Simulation summary

Compound, Symmetry, Functional, Calculated band gap E_g [eV]
Ba1 Ca1 O6 Pu1, P3̄1c, r²SCAN, 0.74
F4 Sr1 Zn1, Cmc2₁, HSE06, 6.88
Co2OF3, Cmcm, r²SCAN+U, 1.21
Li15(NH)7(NH2), Pc, HSE06, 3.91
Ni2 O9 Pu1 Sr3, P3̄m1, HSE06, 0.00
Bi1 In1 Sn1, R3m, r²SCAN+rVV10, 0.00
Ag1 F6 Na1 Zn2, C2/c, HSE06, 4.26
As1 Ca2 H1, P4/nmm, r²SCAN, 1.18
Ba3 Rb2 S6 U1, C2/m, r²SCAN+rVV10, 0.91
La2 O6 Sc1 Ti1, P2₁/c, HSE06, 2.13
W2OsB2, Pnnm, r²SCAN, 0.00
C₁₂H₁₈Cl₂N₂O₂, P1̄, r²SCAN+rVV10, 2.24
pyrochlore Mn₂Sc₂O₇, -, GW (G₀W₀@r²SCAN), 3.16
La2 Pt3 Si4 Tc1, P4̄m2, r²SCAN, 0.00
C₂₂H₁₆F₆O₂S₂, P1̄, HSE06, 3.09
C₂₆H₂₈CoF₂N₄O₁₀, P1̄, HSE06, 4.28